formula & symmetry & case & theory & result \\
\hline
trigonal In$_2$AlP$_2$As & P$\bar{3}$m1 & neutral vacant Al site, 24 atoms/cell & DFT (LDA) & mean outward shift of the defect site's first shell of neighbours 0.077 Å; largest shift of a host atom 0.079 Å \\
alpha-lanthanum dicarbide(110) surface & - & film thickness 14.0 Å & PET-OMAD-S (machine-learned potential) & surface energy 0.34 J/m² \\
orthorhombic TaWMo intermetallic & Fmm2 & (100)-oriented surface, film thickness 7.9 Å & EAM (force field) & surface energy 2.62 J/m² \\
monoclinic SnGeSi$_2$O$_8$ & C2 & neutral vacant O site (site 3 of 4), pure-element reservoirs, 24-atom supercell & DFT (r2SCAN) & defect formation energy 4.21 eV \\